Computed values

Within LDA, Sn2Pb2STe2Se [Pm] is found to have a calculated minimum direct band gap of 0.625 eV.

PbSc2HfO6 [R3] was studied in HISS, where its calculated minimum direct band gap equals 4.791 eV.

Within PBEsol, Ag2 Ge1 Te3 [Cmc21] (at the lattice parameters of Ag2SiTe3) (remark: doubtful: the gap is so narrow that the bands may be crossed or inverted) is found to have a calculated minimum direct band gap of 0.141 eV.

Al7 As5 Bi3 In1 [R3m] was studied in HSE06, where its calculated minimum direct band gap equals 0.429 eV.

Ag1 In1 S1 Te1 [I212121] was studied in GW (G0W0@PBEsol), where its calculated minimum direct band gap equals 0.764 eV.

Br1 I2 In1 Pb1 [Cm] was studied in B1WC, where its calculated minimum direct band gap equals 2.299 eV.

Ca3 O6 W1 [P21/c] was studied in DD-r2SCANH, where its calculated minimum direct band gap equals 5.905 eV.

Within HSE12s+SOC, Hg3Cd5S8 [R3m] is found to have a calculated minimum direct band gap of 1.343 eV.